Computed values

compound  space group  method  remark  ΔH_mix relative to ZnS (P63mc) and ZnTe (P63mc) [meV atom⁻¹]
Zn₈Te₇S  P3m1, trigonal  DFT-HSE06  doubtful: it includes the strain energy of another functional's geometry  22.62
Zn₂TeS  Pmc2₁, orthorhombic  r2SCANh  doubtful: it includes the strain energy of another functional's geometry  47.05
Zn₄TeS₃  P6₃mc, hexagonal  r2SCANh  doubtful: it includes the strain energy of another functional's geometry  38.70